Simulation summary

DFT (r2SCAN) run on IrAgCu2Ga4 [P3m1] finished: ΔHf = -0.15 eV atom⁻¹
mBEEF run on TiMoPtSi3 [Amm2], +2.4% [001] uniaxial strain finished: electronic DOS in a window of about ±0.2 eV centered on the Fermi energy = 0.531 states/eV per atom
r2SCAN+D3(BJ)-ATM run on C16H10ZnN4S4 [C2], +2% biaxial strain parallel to (010) finished: hole effective mass (harmonic mean over directions) = 4.371 mₑ, energy difference ΔE with respect to the unstrained lattice = 0.363 meV/atom, mean in-plane stress (negative in compression) = 0.233 GPa
DFT-PBEsol run on LaMnSiN [P4/nmm] finished: magnetic moment = 0.32 μB per atom
LDA (VWN) run on Pu2Pt2Sn [P4/mbm] finished: electronic DOS in a window of about ±0.2 eV centered on the Fermi energy = 3.065 states/eV per atom, spin polarisation near the Fermi level = 86.90 %, highest spin magnetic moment among all atomic sites = 4.756 Bohr magnetons
hybrid DFT (HSE06) run on Ta2W2Ir [I4/mmm] finished: mean atomic volume = 16.3 Å³/atom
EAM (force field) run on TiW2 [P63/mmc] finished: second-order elastic constant C44 = 62.43 GPa, Poisson's ratio (Voigt–Reuss–Hill average) = 0.318, isotropic aggregate VP = 4.631 km s⁻¹, transverse acoustic velocity vT in polycrystalline form = 2.393 km s⁻¹, ΘD (elastic) = 303.3 K
DFT (r2SCAN) run on PdPt4 [C2/m], -1% [010] uniaxial strain finished: lattice constant a = 9.273 Å, lattice constant b = 2.752 Å, c-axis length = 6.841 Å, mass density = 19.36 g/cm3, mean nearest-neighbour (NN) spacing = 2.752 Å, min. Pd–1NN distance = 2.752 Å
Vashishta (force field) run on wurtzite indium monophosphide, -0.8% biaxial strain parallel to (10-10) finished: energy difference ΔE with respect to the unstrained lattice = 1.246 meV/atom, mean in-plane stress (negative in compression) = -0.919 GPa
DFT-PBEsol run on Al5NAs2Sb2 [Cm], 0.5 GPa finished: electronic DOS in a window of about ±0.2 eV centered on the Fermi energy = 0.094 states/eV per atom
rVV10 run on MnMoS4Cl [P4/nmm] finished: G_Hill = 13.60 GPa, E_VRH = 35.51 GPa, highest spin magnetic moment among all atomic sites = 3.345 Bohr magnetons, Poisson's ratio (Voigt–Reuss–Hill average) = 0.305
rVV10 run on C10H14N4NiO10 [P-1], 6 GPa finished: magnetic moment = 0.05 μB per atom
r2SCAN+D3(BJ) run on C30H16N9 [P-1], 1 GPa finished: longest center-to-vertex distance in the N coordination polyhedron = 1.472 Å, volume change = -6.946 %
DFT (LDA) run on TiV3Te8 [R-3m], parallel spin alignment finished: highest spin magnetic moment among all atomic sites = 0.297 Bohr magnetons, electronic DOS in a window of about ±0.4 eV centered on the Fermi energy = 0.797 states/eV per atom, spin polarisation near the Fermi level = 33.49 %
PET-OMat-S (machine-learned potential) run on Sr2NI [R-3m] finished: bulk modulus = 40 GPa
DFT (r2SCAN) run on Pt2Al3 [P-3m1], +1.2% [0001] uniaxial strain finished: electronic DOS in a window of about ±0.2 eV centered on the Fermi energy = 0.162 states/eV per atom, energy difference ΔE with respect to the unstrained lattice = 1.848 meV/atom, applied uniaxial stress (σ > 0 for tension) = 3.081 GPa
PET-OMat-S (machine-learned potential) run on CaCo5 [P6/mmm] finished: ΔHf = 0.09 eV atom⁻¹
DFT-PBEsol run on Cu5RuAl6 [Cmmm] finished: ΘD (elastic) = 437.5 K
MS-PBEl run on Ba2Mg2As2O [I4/mmm] (remark: doubtful: it includes the strain energy of another functional's geometry) finished: ΔHf = -1.46 eV atom⁻¹
PET-OMat-S (machine-learned potential) run on Ru2NiAl [Fm-3m], -1% biaxial strain in the (001) plane finished: mean atomic volume = 12.9 Å³/atom
r2SCAN+D3(BJ) run on C8H12P4 [P-1], 1.5 GPa (remark: doubtful) finished: electron effective mass m* = 1.53 mₑ
DFT-PBEsol run on In5CN4 [I4/m], (110)-plane biaxial strain: +2.25%, cell clamped out of plane finished: electronic DOS in a window of about ±0.2 eV centered on the Fermi energy = 0.476 states/eV per atom, energy difference ΔE with respect to the unstrained lattice = 14.04 meV/atom, mean in-plane stress (negative in compression) = 7.798 GPa
PET-OMat-S (machine-learned potential) run on NiAuCuIn [P42/mmc] finished: E − E(F-43m ordering) = -9.958 meV/atom
hybrid DFT (HSE06) run on NaLiSe [Cmme] finished: calculated minimum direct band gap = 2.880 eV